First-principles data

Hg2SnSiAs4 (space group I-4, no. 82), Hg-site Al (Al_Hg) (site 2 of 2), 1 out of 8
functional: HSE06
computed gap between filled and empty levels: 0.000 eV